Calculated properties

Task: estimate the r²SCAN result for the (10-10) surface of SnGe [P63mc] (3.7 Å film, hydrogen-capped).
Answer: electron affinity 3.57 eV

Task: estimate the LDA (VWN) result for Y4AsSe3 [Pm-3m].
Answer: density of states within about 0.4 eV of the Fermi level 0.457 states/eV per atom